glassy SiO2, one NH3 molecule, closest guest–host pair H···O at 2.11 Å, in one cell's bottleneck, bounded by a ring of 10 Si plus 10 O and centred 2.48 Å from the nearest atom of the glass without the guest / r²SCAN on r²SCAN+rVV10 geometries (remark: not checked against measurements; a learned potential made the glass; a lower path may be missing) / Ea for permeation (highest transition state on the easiest route through the glass vs. the free gas): 0.27 eV / diffusion barrier (highest point on the lowest-barrier path through the glass, relative to the lowest-energy site): 0.80 eV